{"compound": "AgTi4C3", "space_group": "P6_3/mmc, hexagonal", "system": "Zr as a dilute alloying solute", "method": "DFT (r2SCAN)", "ΔH_sol(Zr) [eV]": -0.09, "Zr solution enthalpy at saturation [eV]": 0.20, "misfit volume of Zr [Å^3]": 3.0}
{"compound": "Fe3Co4Ge2", "space_group": "P-3m1", "system": "dilute Zr solute", "method": "DFT (r2SCAN)", "ΔH_sol(Zr) [eV]": -0.25, "Zr solution enthalpy at saturation [eV]": 1.71, "misfit volume of Zr [Å^3]": 9.8}
{"compound": "NbTiC2", "space_group": "R-3m, rhombohedral", "system": "Zr as a dilute alloying solute", "method": "DFT (r2SCAN)", "ΔH_sol(Zr) [eV]": -1.68, "Zr solution enthalpy at saturation [eV]": 0.38, "misfit volume of Zr [Å^3]": 5.9}
{"compound": "epsilon-Fe2N-type W2C", "system": "Zr as a dilute alloying solute", "method": "DFT (r2SCAN)", "ΔH_sol(Zr) [eV]": -1.34, "Zr solution enthalpy at saturation [eV]": 0.31, "misfit volume of Zr [Å^3]": 4.7}
{"compound": "Ta5Si3N", "space_group": "P6_3/mcm, hexagonal", "system": "Zr as a dilute alloying solute", "method": "DFT (r2SCAN)", "ΔH_sol(Zr) [eV]": -1.88, "Zr solution enthalpy at saturation [eV]": 0.11, "misfit volume of Zr [Å^3]": 3.8}
{"compound": "ScTi4N6", "space_group": "Cmcm", "system": "dilute Zr solute", "method": "DFT (r2SCAN)", "ΔH_sol(Zr) [eV]": -4.31, "Zr solution enthalpy at saturation [eV]": 0.04, "misfit volume of Zr [Å^3]": 0.4}